When an isolated sheet of NiPS$_3$ (+4.5% biaxial strain in its plane) is calculated with DFT-LDA (remark: doubtful), the lowest zone-centre optic mode frequency (negative when imaginary) is 107.6 cm⁻¹.